Simulation summary

r²SCAN run on AgInSbS4 in Imma finished: formation energy = -0.40 eV per atom
r²SCAN+rVV10 run on Na2Al2Te3S in C2 finished: atomic volume = 29.8 Å3/atom
r²SCAN run on K5H3S5O14 in C2/m finished: first-neighbor distance r(H–S) = 1.35 Å, first-neighbor distance r(S–O) = 1.45 Å, first-neighbor distance r(K–O) = 2.66 Å
r²SCAN run on CaCePa2O8 in I-4m2 finished: formation energy relative to the convex hull = 0.0 meV atom⁻¹, cohesive energy Ec = 7.30 eV per atom, theoretical density = 8.16 g/cm3, formation energy per atom including spin-orbit coupling = -3.860 eV per atom
r²SCAN run on Sc2Mg2PtCuZn2 in P-4m2 finished: absorption cross section per unit volume of a small sphere in water from 400 to 700 nm = 27 μm²/μm³, absorption cross section per unit volume of a small sphere in water from 700 to 1350 nm = 4.7 μm²/μm³
r²SCAN+rVV10 run on C12H14Cu3N16O6 in P-1 finished: net magnetization = 0.066 T
r²SCAN run on Ti2FeNiIr2Ga2 in P-4m2 finished: (ρλ)_max (worst transport axis) = 23.6 ×10⁻¹⁶ Ω m²
r²SCAN run on Gd(SeO3)Br in Pnma finished: Weiss temperature = -0.48 K
r²SCAN run on NaRhBi in P4/nmm finished: formation energy = -0.29 eV per atom
r²SCAN+rVV10 shifted to the HSE06 gap run on W3MoTe8 in P-6m2 finished: static refractive index n(0) = 3.80, optical dielectric constant = 14.4, optical constant n at 589 nm = 4.60, static electronic birefringence = 0.755, optical birefringence at 589 nm = 1.106, lowest photon energy with direct absorption coefficient α_dir ≥ 1 μm⁻¹ = 1.38 eV
r²SCAN+rVV10 run on C16H20CoN14 in P-1 finished: spin splitting between the valence band edges = 0.05 eV, opposite-spin CBM relative to the overall CBM = 0.40 eV
r²SCAN + spin-orbit coupling run on C22H24N4O10 in P-1 finished: r²SCAN bandgap including SOC = 2.04 eV